RuWO4 in P21212 by r2SCAN+U => heat of formation -1.75 eV atom⁻¹
YGa3Ge in P21/m, no spin by DFT (r2SCAN) => heat of formation -0.39 eV atom⁻¹
Mn2CuAl3 in C2/m by DFT (r2SCAN) => heat of formation -0.27 eV atom⁻¹
Al3O4 in P1 by DFT (r2SCAN) => heat of formation -3.08 eV atom⁻¹
Ga3CrTe6 in P2/c by r2SCAN+rVV10 => heat of formation -0.39 eV atom⁻¹
BiAl3Te6 in P1 by r2SCAN+rVV10 => heat of formation -0.43 eV atom⁻¹
Al6TaV3O16 in P-1 by hybrid DFT (HSE06) => heat of formation -3.02 eV atom⁻¹
ScReAs3 in P21/m, spin-paired calculation by r2SCAN+rVV10 => heat of formation -0.54 eV atom⁻¹